1. rhombohedral TiB₄ [R3̄m, rhombohedral]: DFT (r2SCAN) mean atomic volume 8.3 Å^3/atom
2. Cd3ZnO4 [Pmn21]: DFT (r2SCAN) elastic shear modulus 44 GPa, E 118 GPa
3. tetragonal Ac₅OsS₄ [I4/m, tetragonal]: DFT (r2SCAN) mean atomic volume 29.6 Å^3/atom
4. TiRu2OsAl2 [Pmma], (001) surface: DFT (r2SCAN) r²SCAN adsorption energy E_ads of molecularly adsorbed N₂ -0.97 eV
5. tetragonal AlTcN₂ [P4̄m2, tetragonal]: DFT (r2SCAN) theoretical band gap 0.00 eV
6. rhombohedral Y₃O₃(OH)Se [R3̄m, rhombohedral]: optB86b-vdW theoretical smallest direct band-gap energy Eg,dir 2.06 eV
7. Mg2In4SeS7 [Cm]: DFT (r2SCAN) theoretical smallest direct band-gap energy Eg,dir 1.11 eV
8. rhombohedral RbZr₆O₁₂ [R3̄, rhombohedral]: DFT (PBEsol) enthalpy of formation -3.21 eV per atom
9. monoclinic TiGe₃Si₈N₁₆ [Pm, monoclinic], (001) surface plane: DFT (r2SCAN) (remark: may be polar) surface formation energy 2.31 J/m^2
10. Sr3Ga3TaSi2O14 [P321]: hybrid DFT (HSE06) theoretical smallest direct band-gap energy Eg,dir 5.90 eV, mass density 5.08 g/cc, decomposition energy ΔEd (compound minus competing phases) -14 meV/atom; vs measured: density 5.12 g/cm³ (langasite type, single crystal, 298 K)
11. tetragonal MnPt₄Al₃ [I4/mmm, tetragonal]: DFT (r2SCAN) theoretical band gap 0.00 eV
12. monoclinic ZnTiSiO₅ [Cc, monoclinic]: DD-r2SCANH with spin-orbit coupling bandgap difference (lowest direct − fundamental, DD-r2SCANH) 0.10 eV